[r²SCAN-L] CaMg6Y [P-6m2], neutral Y-on-Mg antisite (site 1 of 2), 48-atom cell, from the pure elements (remark: doubtful: it includes the strain energy of another functional's geometry): ΔEf = 0.3 eV